We ran DFT (LDA) on Sc4Ag2ZnGa (R-3m) and found that its density of states N(E) averaged over approximately E_F ± 0.2 eV is 0.970 states/eV per atom.
When the neutral V_Mg defect in NiAs-type magnesium selenide (36-atom cell) is calculated with DD-RSH-CAM (remark: doubtful), the total spin moment m_s of the cell is 2 μ_B.
When the (010) facet of RuRhPtAl3 (Amm2) (8.3 Å film) is calculated with HSEsol, the calculated band gap E_g is 0.00 eV.
When Pb substituting for In in La3RhIn3Si2 (P31m) (1 in 9) is calculated with r2SCAN+SOC (remark: doubtful: it includes the strain energy of another functional's geometry), the substitutional energy is 0.60 eV.
When the neutral In_As defect in In3AlN3As (Pm) (32-atom cell, from the pure elements) is calculated with DFT (LDA) (remark: doubtful: it includes the strain energy of another functional's geometry), the formation enthalpy is -0.68 eV.
When the (001) facet of SrPdIn (Pnma) (8.5 Å film) is calculated with DFT (r2SCAN), the density of states N(E) averaged over approximately E_F ± 0.2 eV is 0.644 states/eV per atom.
When the (11-20) surface of YAgS2 (P3m1) (8.0 Å film) is calculated with r2SCAN+D3(BJ)-ATM, the calculated minimum direct energy gap is 2.653 eV.
We ran hybrid DFT (HSE06) on SnSi3 (P-4m2) and found that its calculated largest eigenvalue gap in the neighborhood of the Fermi level is 0.744 eV and its calculated highest occupied to lowest unoccupied eigenvalue gap is 0.744 eV.